We ran r2SCAN meta-GGA on trigonal Hg2Ti6O3 [P-3m1] and found that its heat of formation is -1.54 eV per atom. When the (001) surface of KSc3O5 [Pnma] is calculated with r2SCAN+rVV10, the IP is 5.66 eV. We ran r2SCAN meta-GGA on tetragonal Cu2SiS3 [P42/mnm] and found that its density ρ is 3.82 g/cm^3, its decomposition energy (negative if stable) is 35 meV atom⁻¹ and its E_coh is 4.07 eV per atom. As measured, Cu2SiS3 (tetragonal) has a density of 3.63 g/cm³ (300 K, low-temperature allotrope). We ran r2SCAN meta-GGA on orthorhombic Ga2In2Ti7B8 [Pmn21] and found that its modulus of rigidity is 111 GPa and its Young's modulus of elasticity is 272 GPa.